We ran HSE06 on r²SCAN geometries on an In atom (bonded to 4 O; 2.90 Å from the defect) at an O vacancy holding one H (charge +1; as H on metal; the missing O was bonded to 3 In and 1 Zn; nearest metals In at 1.8 Å, In at 2.5 Å, In at 2.8 Å, In at 2.9 Å and Zn at 3.0 Å) in low-density a-InGaZnO₄ (ρ = 5.53 g/cm³) (remark: such values missed their lab check, which had only other elements; a learned potential made the glass) and found that its ¹¹⁵In quadrupolar coupling constant C_Q is 199 MHz.